Calculated properties

3C-SiC (F4̄3m, cubic), substitutional Ag on the Si site (Ag_Si), S = 1/2 defect in 3C, Q = -2, ~C_3v by DD-PBE0 on HSE06 geometries => net spin on all the Ag atoms 0.19 electrons, net spin on all the C atoms 0.73 electrons, net spin on all the Si atoms 0.08 electrons